According to r2SCAN + SOC, p-type carriers in fluorite ThO₂ has a Seebeck coefficient at 300 K (doping 1e+18 per cm³) of 756 μV/K, a Seebeck coefficient at 300 K (doping 1e+19 per cm³) of 558 μV/K, a Seebeck coefficient at 300 K (doping 1e+20 per cm³) of 361 μV/K and a Seebeck coefficient at 300 K (doping 1e+21 per cm³) of 177 μV/K. According to r2SCAN + SOC, conduction electrons in LaBiO₄ (P2₁/c) has a Seebeck coefficient at 300 K (doping 1e+18 per cm³) of -427 μV/K, a Seebeck coefficient at 300 K (doping 1e+19 per cm³) of -236 μV/K, a Seebeck coefficient at 300 K (doping 1e+20 per cm³) of -85 μV/K and a Seebeck coefficient at 300 K (doping 1e+21 per cm³) of -33 μV/K. According to r2SCAN + SOC, conduction electrons in CaMg₃Si₄O₁₂ (C2) has a Seebeck coefficient at 300 K (doping 1e+18 per cm³) of -396 μV/K, a Seebeck coefficient at 300 K (doping 1e+19 per cm³) of -206 μV/K and a Seebeck coefficient at 300 K (doping 1e+20 per cm³) of -65 μV/K. According to r2SCAN + SOC, conduction electrons in HfZrTiPd₄As₄ (Pm) (remark: The undoped crystal's own electrons and holes change the coefficient by 10 μV/K or more up to 10²⁰ per cm³ at 300 K, up to 10²¹ at 600 K and up to 10²¹ at 900 K, and the second set's often at heavier doping and lower temperature too. Those values, of which some even have their sign reversed, hang on the overlap, and on giving electrons and holes the same relaxation time. r2SCAN can close a real gap. HSE06 gives these bands no gap) has a Seebeck coefficient at 300 K (doping 1e+18 per cm³) of 5 μV/K, a Seebeck coefficient at 300 K (doping 1e+19 per cm³) of 4 μV/K, a Seebeck coefficient at 300 K (doping 1e+20 per cm³) of -5 μV/K and a Seebeck coefficient at 300 K (doping 1e+21 per cm³) of -41 μV/K. At the r2SCAN + SOC level, p-type carriers in FePSe (P2₁/c) (remark: The undoped crystal's own electrons and holes change the coefficient by 10 μV/K or more up to 10¹⁹ per cm³ at 900 K, and the second set's often at heavier doping and lower temperature too. Those values, of which some even have their sign reversed, hang on the gap, and on giving electrons and holes the same relaxation time. r2SCAN usually makes a gap too narrow) shows a Seebeck coefficient at 300 K (doping 1e+18 per cm³) of 788 μV/K, a Seebeck coefficient at 300 K (doping 1e+19 per cm³) of 589 μV/K, a Seebeck coefficient at 300 K (doping 1e+20 per cm³) of 392 μV/K and a Seebeck coefficient at 300 K (doping 1e+21 per cm³) of 200 μV/K. At the r2SCAN + SOC level, electrons in Ba2InSbSe5 (Cmc21) shows a Seebeck coefficient at 300 K (doping 1e+18 per cm³) of -338 μV/K, a Seebeck coefficient at 300 K (doping 1e+19 per cm³) of -165 μV/K, a Seebeck coefficient at 300 K (doping 1e+20 per cm³) of -98 μV/K and a Seebeck coefficient at 300 K (doping 1e+21 per cm³) of -21 μV/K. According to r2SCAN + SOC, p-type carriers in Ba₂MgC₆O₆N₆ (R3̄) (remark: The holes are so heavy that they may hop rather than move in bands, which the calculation assumes) has a Seebeck coefficient at 300 K (doping 1e+18 per cm³) of 790 μV/K, a Seebeck coefficient at 300 K (doping 1e+19 per cm³) of 592 μV/K, a Seebeck coefficient at 300 K (doping 1e+20 per cm³) of 393 μV/K and a Seebeck coefficient at 300 K (doping 1e+21 per cm³) of 194 μV/K. At the HSE06 + SOC level, conduction electrons in BiRuTe (P2₁/c) shows a Seebeck coefficient at 300 K (doping 1e+18 per cm³) of -489 μV/K, a Seebeck coefficient at 300 K (doping 1e+19 per cm³) of -293 μV/K, a Seebeck coefficient at 300 K (doping 1e+20 per cm³) of -130 μV/K and a Seebeck coefficient at 300 K (doping 1e+21 per cm³) of -82 μV/K. According to r2SCAN + SOC, p-type carriers in C₁₀H₁₄CuIS₂ (C2/m) (remark: The holes are so heavy that they may hop rather than move in bands, which the calculation assumes) has a Seebeck coefficient at 300 K (doping 1e+18 per cm³) of 710 μV/K, a Seebeck coefficient at 300 K (doping 1e+19 per cm³) of 512 μV/K, a Seebeck coefficient at 300 K (doping 1e+20 per cm³) of 312 μV/K and a Seebeck coefficient at 300 K (doping 1e+21 per cm³) of 90 μV/K. According to r2SCAN + SOC, conduction electrons in In₂GeSe (I4̄2d) (remark: The undoped crystal's own electrons and holes change the coefficient by 10 μV/K or more up to 10¹⁸ per cm³ at 600 K and up to 10¹⁸ at 900 K, and the second set's often at heavier doping and lower temperature too. Those values hang on the gap, and on giving electrons and holes the same relaxation time. r2SCAN usually makes a gap too narrow. HSE06 gives these bands a gap of 0.43 eV) has a Seebeck coefficient at 300 K (doping 1e+18 per cm³) of -81 μV/K and a Seebeck coefficient at 300 K (doping 1e+19 per cm³) of -34 μV/K. According to HSE06 + SOC, p-type carriers in C₉H₇NaO₇ (P1̄) has a Seebeck coefficient at 300 K (doping 1e+18 per cm³) of 654 μV/K, a Seebeck coefficient at 300 K (doping 1e+19 per cm³) of 455 μV/K, a Seebeck coefficient at 300 K (doping 1e+20 per cm³) of 257 μV/K and a Seebeck coefficient at 300 K (doping 1e+21 per cm³) of 66 μV/K. At the r2SCAN + SOC level, conduction electrons in CoAuS₂ (P6₃/mmc) (remark: The undoped crystal's own electrons and holes change the coefficient by 10 μV/K or more up to 10¹⁹ per cm³ at 600 K and up to 10²⁰ at 900 K, and the second set's often at heavier doping and lower temperature too. Those values hang on the gap, and on giving electrons and holes the same relaxation time. r2SCAN usually makes a gap too narrow. HSE06 gives these bands a gap of 1.17 eV) shows a Seebeck coefficient at 300 K (doping 1e+18 per cm³) of -590 μV/K, a Seebeck coefficient at 300 K (doping 1e+19 per cm³) of -393 μV/K, a Seebeck coefficient at 300 K (doping 1e+20 per cm³) of -205 μV/K and a Seebeck coefficient at 300 K (doping 1e+21 per cm³) of -84 μV/K. At the r2SCAN + SOC level, conduction electrons in ZrSe₂ (P6₃mc) (remark: The undoped crystal's own electrons and holes change the coefficient by 10 μV/K or more up to 10¹⁸ per cm³ at 600 K and up to 10¹⁹ at 900 K, and the second set's often at heavier doping and lower temperature too. Those values hang on the gap, and on giving electrons and holes the same relaxation time. r2SCAN usually makes a gap too narrow. HSE06 gives these bands a gap of 0.92 eV) shows a Seebeck coefficient at 300 K (doping 1e+18 per cm³) of -669 μV/K, a Seebeck coefficient at 300 K (doping 1e+19 per cm³) of -470 μV/K, a Seebeck coefficient at 300 K (doping 1e+20 per cm³) of -273 μV/K and a Seebeck coefficient at 300 K (doping 1e+21 per cm³) of -87 μV/K. According to r2SCAN + SOC, p-type carriers in SrZnOSe (P6₃mc) has a Seebeck coefficient at 300 K (doping 1e+18 per cm³) of 448 μV/K, a Seebeck coefficient at 300 K (doping 1e+19 per cm³) of 258 μV/K, a Seebeck coefficient at 300 K (doping 1e+20 per cm³) of 115 μV/K and a Seebeck coefficient at 300 K (doping 1e+21 per cm³) of 48 μV/K. According to r2SCAN + SOC, electrons in MgCdTe2 (Pmn21) has a Seebeck coefficient at 300 K (doping 1e+18 per cm³) of -265 μV/K, a Seebeck coefficient at 300 K (doping 1e+19 per cm³) of -102 μV/K and a Seebeck coefficient at 300 K (doping 1e+20 per cm³) of -27 μV/K. According to HSE06 + SOC, conduction electrons in NaLuS₂ (R3̄m) has a Seebeck coefficient at 300 K (doping 1e+18 per cm³) of -528 μV/K, a Seebeck coefficient at 300 K (doping 1e+19 per cm³) of -332 μV/K, a Seebeck coefficient at 300 K (doping 1e+20 per cm³) of -150 μV/K and a Seebeck coefficient at 300 K (doping 1e+21 per cm³) of -41 μV/K.